{"compound": "Pd5Ni", "space_group": "P4/mmm", "method": "PET-OMat-S (machine-learned potential)", "mean atomic volume [Å³/atom]": 14.6}
{"compound": "Y3Ag2Si4", "space_group": "C2/m", "method": "PET-OMat-S (machine-learned potential)", "mean atomic volume [Å³/atom]": 20.2}